r²SCAN, harmonic gives Hf2CN (R-3m, no. 166) a r2SCAN-calculated lowest optical vibrational frequency at Γ (minus sign for imaginary modes) of 122 cm⁻¹, a max. phonon frequency at q = 0 (r2SCAN, without NAC) of 660 cm⁻¹, a minimum r2SCAN phonon frequency at cell-doubling zone-boundary points (negative if imaginary) of 87 cm⁻¹, a r2SCAN most negative phonon frequency (0 if no imaginary modes) of 0 cm⁻¹, a maximum phonon wavenumber at the r2SCAN level of 674 cm⁻¹ and a first moment of the normalized r2SCAN phonon density of states of 343 cm⁻¹.

r²SCAN+rVV10, harmonic gives ScAsS3 (P21/m, no. 11) a r2SCAN-calculated lowest optical vibrational frequency at Γ (minus sign for imaginary modes) of 68 cm⁻¹, a max. phonon frequency at q = 0 (r2SCAN, without NAC) of 365 cm⁻¹, a minimum r2SCAN phonon frequency at cell-doubling zone-boundary points (negative if imaginary) of 21 cm⁻¹, a r2SCAN most negative phonon frequency (0 if no imaginary modes) of 0 cm⁻¹, a maximum phonon wavenumber at the r2SCAN level of 377 cm⁻¹ and a first moment of the normalized r2SCAN phonon density of states of 211 cm⁻¹.

r²SCAN, harmonic predicts that Tl3InSb2Te2Se4 (P-3m1, no. 164) has a r2SCAN-calculated lowest optical vibrational frequency at Γ (minus sign for imaginary modes) of 22 cm⁻¹, a max. phonon frequency at q = 0 (r2SCAN, without NAC) of 180 cm⁻¹, a minimum r2SCAN phonon frequency at cell-doubling zone-boundary points (negative if imaginary) of 12 cm⁻¹, a r2SCAN most negative phonon frequency (0 if no imaginary modes) of 0 cm⁻¹, a maximum phonon wavenumber at the r2SCAN level of 181 cm⁻¹ and a first moment of the normalized r2SCAN phonon density of states of 82 cm⁻¹.

r²SCAN, harmonic gives MgHfAgB3 (P-3m1) (element: Ag) a r2SCAN-calculated lowest optical vibrational frequency at Γ (minus sign for imaginary modes) of 41 cm⁻¹, a max. phonon frequency at q = 0 (r2SCAN, without NAC) of 860 cm⁻¹, a minimum r2SCAN phonon frequency at cell-doubling zone-boundary points (negative if imaginary) of 19 cm⁻¹, a r2SCAN most negative phonon frequency (0 if no imaginary modes) of 0 cm⁻¹, a maximum phonon wavenumber at the r2SCAN level of 860 cm⁻¹ and a first moment of the normalized r2SCAN phonon density of states of 399 cm⁻¹.